First-principles data

Calculations on tricarbonyl(trimethylenemethane)ruthenium adsorbed on a full inhibitor layer of pinacolborane (bound by HBpin → BC6H12O2* + ½ H2; 2.5 per nm²), less one molecule per cell, on bare Ru(0001) (1.57 nm² cell, gas at 10 Pa) with transition-state theory on rev-vdW-DF2//r2SCAN+rVV10 (remark: not checked against measurements; with estimated vibrations) yield a log10 θeq of the intact molecule at 250 °C, neglecting reactions of 0.0.

Calculations on MoCl5 adsorbed on a full inhibitor layer of HCOOH (bound by HCOOH → CHO2* + ½ H2; 7.4 per nm²) on bare tungsten(110) (A = 1.48 nm², P = 10 Pa) with transition-state theory on optB88-vdW//r2SCAN+rVV10 (remark: not checked against measurements; with estimated vibrations) yield a log10 θeq of the intact molecule at 400 °C, neglecting reactions of -1.1.

With transition-state theory on HSE06-D3(BJ)//r2SCAN+rVV10, we obtain for trichloro(cyclopentadienyl)hafnium adsorbed on a full inhibitor layer of butanethiol (bound by BuSH + OH* → C4H9S* + H2O; 3.3 per nm²) on a-HfO2 with an OH site density of 6.7 sites/nm² (A = 1.19 nm², P = 10 Pa) (remark: not checked against measurements; one patch of a glass that a learned potential made; with estimated vibrations) a log10 θeq of the intact molecule at 250 °C, neglecting reactions of -0.4.

Calculations on bis(ethylcyclopentadienyl)ruthenium adsorbed on bare Rh(111) (0.99 nm² cell, gas at 10 Pa) with transition-state theory on optB88-vdW//r2SCAN+rVV10 (remark: not checked against measurements; crowded by its periodic images; its electronic state is in doubt; r2SCAN+rVV10's magnetism here may be an artefact; the adsorbed molecule has a nearly broken bond) yield a log10 θeq of the intact molecule at 250 °C, neglecting reactions of 0.0.

Calculations on Co(CO)3(NO) adsorbed on a full inhibitor layer of (dimethylamino)trimethylsilane (bound by SiMe3(NMe2) + H* → SiC3H9* + C2H7N; 2.8 per nm²) on a-SiO2 with an OH site density of 4.1 sites/nm² (A = 1.45 nm², P = 10 Pa) with transition-state theory on r2SCAN+rVV10 (remark: not checked against measurements; one patch of a glass that a learned potential made; the slab has a lower form; with estimated vibrations) yield a log10 θeq of the intact molecule at 250 °C, neglecting reactions of -9.0.

With transition-state theory on optB88-vdW//r2SCAN+rVV10, we obtain for Mo(CO)6 adsorbed on a full inhibitor layer of bis(dimethylamino)dimethylsilane (bound by SiMe2(NMe2)2 → SiC4H12N* + C2H6N*; 1.1 per nm²), less one molecule per cell, on TiN (100), bare (A = 1.78 nm², P = 10 Pa) (remark: not checked against measurements; its electronic state is in doubt; with estimated vibrations) a log10 θeq of the intact molecule at 250 °C, neglecting reactions of -0.2.

Calculations on MoF6 adsorbed on Mo(110), with half a layer of O in threefold hollows (2×1) (1.12 nm² cell, gas at 10 Pa) with transition-state theory on optB88-vdW//r2SCAN+rVV10 (remark: not checked against measurements; includes a rearrangement of the surface) yield a log10 θeq of the intact molecule at 250 °C, neglecting reactions of 0.0.

Calculations on HfCl4 adsorbed on Si(110):H with one Si–H bond per top-layer atom (A = 1.25 nm², P = 10 Pa) with transition-state theory on ωB97M-V//r2SCAN+rVV10 (remark: not checked against measurements) yield a log10 θeq of the intact molecule at 250 °C, neglecting reactions of -8.7.

With transition-state theory on rev-vdW-DF2//r2SCAN+rVV10, we obtain for H2 adsorbed on amorphous MoO3 with 4.1 OH/nm² (native-oxide model for Mo) after O-H* + MoF6 → O-MoF5* + HF (A = 1.46 nm², P = 10 Pa) (remark: not checked against measurements; one patch of a glass that a learned potential made; the precursor's own reaction is doubtful) a log10 θeq of the intact molecule at 250 °C, neglecting reactions of -7.4.

With transition-state theory on rev-vdW-DF2//r2SCAN+rVV10, we obtain for MoO2Cl2 adsorbed on a full inhibitor layer of trimethoxy(phenyl)silane (bound by SiPh(OMe)3 + H* → SiC8H11O2* + CH4O; 1.8 per nm²), less one molecule per cell, on a-Al2O3 with an OH site density of 7.2 sites/nm² (A = 1.11 nm², P = 10 Pa) (remark: not checked against measurements; one patch of a glass that a learned potential made; the slab has a lower form; with estimated vibrations) a log10 θeq of the intact molecule at 400 °C, neglecting reactions of -5.6.

With transition-state theory on r2SCAN+rVV10, we obtain for H2 adsorbed on hydroxylated monoclinic ZrO2(-111), with 4.5 bridging OH per nm², carrying the product of O-H* + MoCp2H2 → O-MoH2(C5H5)* + CpH (1.33 nm² cell, gas at 10 Pa) (remark: not checked against measurements) a log10 θeq of the intact molecule at 250 °C, neglecting reactions of -7.8.

With transition-state theory on r2SCAN+rVV10, we obtain for (2,4-dimethylpentadienyl)(ethylcyclopentadienyl)ruthenium adsorbed on bare platinum(111) (A = 1.07 nm², P = 10 Pa) (remark: its electronic state is in doubt; the adsorbed molecule has a nearly broken bond) a log10 θeq of the intact molecule at 250 °C, neglecting reactions of 0.0.

With transition-state theory on optB88-vdW//r2SCAN+rVV10, we obtain for bis(ethylcyclopentadienyl)ruthenium adsorbed on a full inhibitor layer of acetic acid (bound by AcOH → C2H3O2* + ½ H2; 6.8 per nm²), less one molecule per cell, on bare cobalt(0001) (A = 1.47 nm², P = 10 Pa) (remark: not checked against measurements; with estimated vibrations) a log10 θeq of the intact molecule at 250 °C, neglecting reactions of -7.3.

With transition-state theory on rev-vdW-DF2//r2SCAN+rVV10, we obtain for trichloro(cyclopentadienyl)hafnium adsorbed on a full inhibitor layer of acetic acid (bound by AcOH → C2H3O2* + ½ H2; 6.7 per nm²), less one molecule per cell, on bare copper(111) (A = 1.48 nm², P = 10 Pa) (remark: not checked against measurements; the adsorbed precursor has a lower state, perhaps behind a barrier; with estimated vibrations) a log10 θeq of the intact molecule at 250 °C, neglecting reactions of -11.0.

Calculations on trimethoxy(propyl)silane adsorbed on beta-Si3N4 (0001) with 6.0 OH and 6.0 NH groups per nm² (A = 1.50 nm², P = 10 Pa) with transition-state theory on ωB97M-V//r2SCAN+rVV10 (remark: not checked against measurements; the slab has a lower form) yield a log10 θeq of the intact molecule at 250 °C, neglecting reactions of -5.3.

With transition-state theory on optB88-vdW//r2SCAN+rVV10, we obtain for MoCl5 adsorbed on bare CoSi2(111) with the surface stacking sequence Si/Co/Si (A = 1.10 nm², P = 10 Pa) (remark: not checked against measurements; a lower, reacted state exists) a log10 θeq of the intact molecule at 250 °C, neglecting reactions of 0.0.

Calculations on MoOF4 adsorbed on bare cubic-phase TaN(100) with a distortion (A = 1.54 nm², P = 10 Pa) with transition-state theory on r2SCAN+rVV10 (remark: not checked against measurements; a structure isn't fully relaxed; the ideal slab's distortion is peculiar to this cell) yield a log10 θeq of the intact molecule at 250 °C, neglecting reactions of 0.0.

Calculations on H2 adsorbed on AlN(0001), with NH2 on three in four of the top Al atoms and NH3 on the rest, carrying the product of N-H* + Ru(EtCp)(NC4H4) → N-Ru(EtCp)* + pyrrole (A = 1.00 nm², P = 10 Pa) with transition-state theory on r2SCAN+rVV10 (remark: not checked against measurements; the polar slab has an unscreened field; the precursor's own reaction is doubtful) yield a log10 θeq of the intact molecule at 250 °C, neglecting reactions of -7.5.